Simulation summary

Task: estimate the PET-OMat-S (machine-learned potential) result for monoclinic InAlCo<sub>12</sub>Fe<sub>10</sub> (space group C2/m, monoclinic).
Answer: volume 11.8 Å³/atom

Task: estimate the HSEsol result for the (001) tetragonal RhTi<sub>2</sub> surface (space group I4/mmm, tetragonal) (4.8 Å film).
Answer: calculated band gap 0.00 eV
Experiment gives bulk RhTi2 (phase not stated) a band gap of 0 eV (a metal, no gap).

Q: What does PET-OMat-S (machine-learned potential) give for hexagonal Au<sub>6</sub>La<sub>2</sub>Ca (space group P6/mmm, hexagonal)?
A: The shear modulus (Hill average) is 9.90 GPa, the Young's modulus (Hill average) is 28.21 GPa, the elastic constant C11 is 112.1 GPa, the elastic constant C12 is 102.7 GPa, the elastic constant C13 is 45.09 GPa and the elastic constant C33 is 52.97 GPa.

Q: What does MACE-MPA-0 (machine-learned potential) give for hexagonal AlHf<sub>4</sub>C<sub>2</sub>Se (space group P-6m2, hexagonal) (remark: without LO-TO splitting)?
A: The top optical phonon is 461 cm-1.